Simulation summary

Within DFT-HSE06, an N vacancy decorated with 2 H atoms in the interfacial region of Si<sub>3</sub>N<sub>4</sub> on the polar faces of GaN (1.4 Å deep in a-Si<sub>3</sub>N<sub>4</sub> on N-face GaN (000-1), interface 2) (remark: one site in one model; the passivant doesn't stay bonded at the defect) is found to have a total spin magnetic moment (q = +3) of 0.00 μB.